Computed values

Compound  Symmetry  Case  Method  Remark  Result
AlB2-type vanadium diboride  -  lattice fixed to that of MnB₂  r²SCAN  -  density of states within about 0.4 eV of the Fermi energy 0.337 states/eV per atom
CoNiCu6  P4/mmm  on the lattice of NiPtCu6  r²SCAN  -  mean nearest-neighbor separation 2.551 Å; average distance from the Co site to its 12 nearest neighbors 2.571 Å
monoclinic nickel gallium sulfide  #12  biaxial ε_∥ = -4.5%, (001) plane  LDA  -  density of states within about 0.4 eV of the Fermi energy 0.398 states/eV per atom; largest atomic spin magnetic moment 0.390 μB
orthorhombic HgNb₃Ta₂  #65  -  PBEsol  without LO-TO splitting  highest phonon wavenumber at q = 0 (without LO–TO splitting) 219 cm^-1
monoclinic Zn₇S₅Se₂  #12  -  LDA  doubtful: it includes the strain energy of another functional's geometry  heat of formation -0.6 eV atom⁻¹
paramontroseite vanadium dioxide  -  uniaxially strained by -1% along [001]  HSE06  -  largest atomic spin magnetic moment 0.815 μB
monoclinic Mo₄ZrHfO₁₆  #5  -  SCAN  -  energy at which optical absorption first reaches 10 per micrometre 3.657 eV; reflectivity at 589 nm 17.48 %; refractive index at 589 nm 2.437; imaginary refractive index (589 nm) 0.000; refractive index at 193 nm 2.071; imaginary refractive index (193 nm) 1.182
hexagonal BaHOBr  #186  -  PBEsol  -  C33 58.10 GPa; C44 3.98 GPa; VRH Poisson's ratio 0.368; polycrystalline longitudinal sound velocity 3.188 km/s; aggregate shear-wave velocity V_S 1.455 km/s; elastic Debye temperature θ_D 172.2 K
cubic SnRu₂Zr  #225  -  PBEsol  -  density ρ 10.47 g/cm³; mean nearest-neighbor separation 2.769 Å; lattice parameter a 6.394 Å; average distance from the Ru site to its 8 nearest neighbors 2.769 Å
tetragonal AlMnSi  #129  -  PBEsol  -  bulk elastic modulus 151 GPa
monoclinic Rh₂I₅Br  #8  -  DD-r²SCANH+SOC  -  theoretical bandgap 1.8 eV
trigonal In₃Pt₂  #164  uniaxial ε_[112̄0] = -3%, ε_⊥ = 0  r²SCAN  -  mean nearest-neighbor separation 2.718 Å; minimum first-shell distance around Pt 2.712 Å; longest Pt bond length in the first coordination shell 3.240 Å